AgBC4N4 [P-43m], Pt on the B site, 1/4 substitution by MS0 (remark: doubtful: it includes the strain energy of another functional's geometry) -> ΔE_sub 3.1 eV